Calculated properties

| Crystal | Symmetry | Method | Distance between the nearest silver and fluorine atoms [Å] | Distance between the nearest silver and bromine atoms [Å] | Distance between the nearest cesium and fluorine atoms [Å] |
|---|---|---|---|---|---|
| CsAg2Br2F | P2_1/m | r2SCAN+rVV10 | 2.36 | 2.69 | 2.84 |